Computed values

silylated α-cristobalite SiO₂(101) (OSiMe3 coverage 2.4 nm⁻², OH coverage 2.4 nm⁻²), band of the rock of CH3 bonded to Si (mixed with the motion of the slab's own bonds; the highest in wavenumber of 3 such; 4 modes per cell) at the reacting site before the step O-H* + HfCl4 → O-HfCl3* + HCl, A_cell = 1.6 nm² | r2SCAN+rVV10 (remark: one of several forms of this termination; less sure, as it couples to atoms that were held) | share of the named motion in the band 73 %